Sc2BiN (P4/nmm, #129); r²SCAN; volume-specific absorption cross-section σ_abs/V of a small sphere in H₂O (400–700 nm) 12 μm²/μm³; volume-specific absorption cross-section σ_abs/V of a small sphere in H₂O (700–1350 nm) 5.5 μm²/μm³
AuSc6S4 (Cmcm, #63); r²SCAN; volume-specific absorption cross-section σ_abs/V of a small sphere in H₂O (400–700 nm) 32 μm²/μm³; volume-specific absorption cross-section σ_abs/V of a small sphere in H₂O (700–1350 nm) 7.2 μm²/μm³
TiPtZn2 (F-43m); r²SCAN; volume-specific absorption cross-section σ_abs/V of a small sphere in H₂O (400–700 nm) 14 μm²/μm³; volume-specific absorption cross-section σ_abs/V of a small sphere in H₂O (700–1350 nm) 2.3 μm²/μm³
ZrTiGa2 (P4/mmm, #123); r²SCAN; volume-specific absorption cross-section σ_abs/V of a small sphere in H₂O (400–700 nm) 14 μm²/μm³; volume-specific absorption cross-section σ_abs/V of a small sphere in H₂O (700–1350 nm) 5.7 μm²/μm³
Y4BiTeSe2 (P2/m); r2SCAN+rVV10; volume-specific absorption cross-section σ_abs/V of a small sphere in H₂O (400–700 nm) 19 μm²/μm³; volume-specific absorption cross-section σ_abs/V of a small sphere in H₂O (700–1350 nm) 12 μm²/μm³
Mg4AuIn3 (P4/mmm, #123); r²SCAN; volume-specific absorption cross-section σ_abs/V of a small sphere in H₂O (400–700 nm) 8.6 μm²/μm³; volume-specific absorption cross-section σ_abs/V of a small sphere in H₂O (700–1350 nm) 1.4 μm²/μm³
Sc5PdGa2 (I4/mcm); r²SCAN; volume-specific absorption cross-section σ_abs/V of a small sphere in H₂O (400–700 nm) 25 μm²/μm³; volume-specific absorption cross-section σ_abs/V of a small sphere in H₂O (700–1350 nm) 5.2 μm²/μm³
SrMgIn3 (I-4m2, #119); r²SCAN; volume-specific absorption cross-section σ_abs/V of a small sphere in H₂O (400–700 nm) 12 μm²/μm³; volume-specific absorption cross-section σ_abs/V of a small sphere in H₂O (700–1350 nm) 5.1 μm²/μm³